Task: estimate the PBEsol on r2SCAN geometries result for the Co_Al defect in scandium trialuminide (Al3Sc) (No. 221) (rich limits from the elemental reference phases or the onset of spontaneous vacancy formation, neglecting secondary compound phases) (remark: not checked against measurements).
Answer: solution energy of Co under Al-rich conditions, relative to bulk Co 0.11 eV and solution energy of Co under Sc-rich conditions, relative to bulk Co -0.52 eV

Task: estimate the B2GP-PLYP-D3(BJ)//ωB97X-D3(BJ) result for the gas-phase dissociative electron attachment e⁻ + HNEt2 → CH3CH2NHCH2CH2⁻ + H (parent molecule: diethylamine) (remark: not checked against measurements).
Answer: 0 K thermochemical threshold energy 4.05 eV

Q: What does r2SCAN with semicore states give for an O atom (bonded to 3 In and 1 Ga at 1.93 to 2.20 Å) in amorphous 4:1:1 indium-gallium-zinc oxide (pristine structure from quench run 3) (remark: such values missed their lab check; a learned potential made the glass)?
A: The ¹⁷O quadrupolar coupling constant C_Q is 3.10 MHz.

Q: What does r2SCAN give for O vacancy near the amorphous HfO2/amorphous Al2O3 interface (distance to interface 2 = 1.7 Å, in a-HfO2, neighbors 1 × Al, 2 × Hf, EF − E_VBM(a-HfO2) = 0, μ from the O2 molecule) (remark: one site in one model; not converged with the cell's size; not checked against measurements)?
A: The formation energy of the defect with charge q = -1 is 10.92 eV.

Q: What does optB88-vdW//rev-vdW-DF2 give for PH3 on Co/Si-terminated CoSi(100) (remark: the same calculation in rev-vdW-DF2 missed its lab check on binding energies)?
A: The harmonic-oscillator adsorption free energy at 10 Pa, 200 °C is -0.42 eV, the harmonic-oscillator adsorption free energy at 10 Pa, 300 °C is -0.19 eV and the harmonic-oscillator adsorption free energy at 10 Pa, 400 °C is 0.04 eV.

Q: What does r2SCAN+rVV10 give for HfO2 in the tetragonal P42/nmc structure with Mg replacing 3.12% of the cations, charge-balanced by vacancies on 1.56% of the O sites (Hf31MgO63 SQS supercell, one configuration, matched to the polar phase's (111) plane at +2% biaxial strain, own lowest-energy orientation) (remark: this method missed its lab check; the tetragonal cell is distorted, and is tetragonal only on average; linear only in small fields)?
A: The mean strain-clamped static permittivity, electronic plus ionic is 33.2, the static permittivity normal to the film at fixed strain, with its fourfold axis at about 55° to the film's normal is 28.4, the minimum principal value of the static relative permittivity tensor at fixed strain is 17.9, the median principal value of the static relative permittivity tensor, constant strain is 28.9 and the maximum principal value of the clamped static dielectric tensor (constant strain) is 52.7.

Task: estimate the r2SCAN result for a Zn atom (bonded to 4 O; to 5 O without the defect; 3.71 Å from the defect) at an O vacancy (charge +2; the missing O was bonded to 1 In and 3 Zn; nearest metals Zn at 2.1 Å, In at 2.2 Å, Zn at 2.3 Å, Zn at 2.4 Å and In at 3.4 Å) in amorphous In-Zn oxide (In:Zn = 1:3) (remark: such values missed their lab check; a learned potential made the glass; includes a lasting rearrangement of the glass).
Answer: ⁶⁷Zn NMR quadrupolar coupling parameter C_Q 20.6 MHz and EFG asymmetry parameter η 0.81

Q: What does r2SCAN-D4//ωB97X-D3(BJ) give for gaseous GeHBr3 (name: tribromogermane) (remark: not checked against measurements)?
A: The IE_ad is 10.02 eV, the EA (vertical) is 0.65 eV, the adiabatic EA is 1.88 eV and the vertical photodetachment energy of the anion is 3.18 eV.

Task: estimate the HSE06 on r2SCAN geometries result for an O atom (bonded to 2 Ga and 1 Zn; 3.17 Å from the defect) (the higher in coupling of 2 such) at an O vacancy (charge +2; the missing O was bonded to 1 In and 2 Ga; nearest metals In at 2.3 Å, Ga at 2.5 Å, Zn at 2.9 Å, Ga at 3.1 Å and Ga at 3.5 Å) in amorphous InGaZnO4 of low density (5.53 g/cm³) (remark: such values missed their lab check; a learned potential made the glass).
Answer: ¹⁷O quadrupolar coupling constant C_Q 5.80 MHz

Q: What does r2SCAN ΔSCF on r2SCAN+rVV10 geometries give for an O atom (in a molecule with no bond to the surface; bonded to S; one of 2 alike) of intact adsorbed MeSO3H on non-crystalline SiO2 carrying 4.1 Si-CH3 terminations per nm² of surface (coverage 0.69 × 10¹⁴ cm⁻²) (remark: not checked against measurements; one small patch, and a learned potential made the glass)?
A: The chemical shift ΔEb of the O 1s photoelectron line against S-bonded O in methanesulphonic acid vapour is -1.69 eV, the initial-state part of the O 1s shift (relative to O bonded to S in gaseous MeSO3H) is -0.73 eV and the final-state (screening) part of the O 1s shift (relative to O bonded to S in gaseous MeSO3H) is -0.96 eV.

Task: estimate the ωB97M(2)//PBE0-D3(BJ) result for the gas-phase reaction SiF3(OiPr) → SiF2(OiPr) + F.
Answer: bond dissociation energy at 298 K (as an enthalpy) 678.7 kJ mol⁻¹

Task: estimate the one-shot HSE06 on r2SCAN+rVV10 orbitals and geometries result for a freestanding corundum-type Al2O3 (α phase, R-3c) nanosheet with (01-12) faces and a thickness of 8 cation layers (orientation given for a 4.8 × 4.8 × 13.0 Å bulk cell, each surface carrying 1 adsorbed NH3 per 24 Å²) (remark: not checked against measurements; the lowest empty level may be a vacuum state; sensitive to the arrangement of H; the k-mesh can miss a band edge).
Answer: electron affinity referenced to the mean vacuum level of the two surfaces 0.62 eV and calculated bandgap (counting any surface states) 4.5 eV